First-principles data

formula	space group	system	theory	result
PtCoGeSi	Pmc21	-	DFT (PBEsol)	mean density of states in a window of roughly ±0.2 eV centred on EF 0.248 states/eV per atom
Mo₂PdPt₃	Pmm2	-1% biaxial strain in the (001) plane	DFT (PBE)	mean density of states in a window of roughly ±0.2 eV centred on EF 0.608 states/eV per atom
NZr₂	P4₂/mnm	on the lattice of Ti2N	DFT (r2SCAN)	mean density of states in a window of roughly ±0.2 eV centred on EF 0.483 states/eV per atom
Cu3Au-type Ir₃Ta	-	-	DFT (PBEsol)	mean density of states in a window of roughly ±0.2 eV centred on EF 0.355 states/eV per atom; average electron speed at the Fermi level 6.170 10⁵ m/s